Calculated properties

| formula | case | theory | remark | activation barrier for ferroelectric switching [meV per formula unit] | ΔE between final and initial polarization states, E_final − E_initial, with dopants kept on their original sites [meV per formula unit] | spontaneous polarization Ps (half the switched charge along c) [μC/cm2] |
|---|---|---|---|---|---|---|
| wurtzite Al0.75Sc0.25N with Be on 2.08% of the cation sites and O on 2.08% of the anion sites | stress-free, one quasi-random Al35Sc12BeN47O cell, uniform polarization reversal through the layered hexagonal structure | LDA | not checked against measurements | 80.7 | 4.1 | 115.3 |